Simulation summary

When Fe₂HoSiC (Cmcm) is calculated with r2SCAN, the average volume per atom is 13 Å3/atom.
When BaB₅O₇N (P2₁) is calculated with an optimally tuned hybrid (PBE-based), the tuned percentage of short-range HF exchange is 34.4 % and the Wannier spread Ω of the orbital used for tuning is 0.82 Å².
When HfAl₂N₃ (P3̄m1) is calculated with r2SCAN, the total magnetic moment per atom is 0.0 μB/atom.
We ran r2SCAN on GaMn₂SrGe(103) (I4mm) and found that its surface energy γ is 1.0 J/m².
We ran r2SCAN+rVV10 on NbGaCoS₄ (Pm) and found that its average volume per atom is 19 Å3/atom.
When Hf₂Ca₃O₇(100) (Cmc2₁) is calculated with r2SCAN, the ionisation energy is 4.9 eV.
We ran r2SCAN on Ti₃Si (P4₂/n) and found that its DOS asymmetry about the Fermi level (excess of states just below over just above) is -5 % and its smaller of the densities of states just below and just above the Fermi level is 0.77 per eV per atom.
We ran r2SCAN on CuTlSiTe₃ (P222₁) and found that its electronic dielectric permittivity εel (r2SCAN meta-GGA) is 12.32.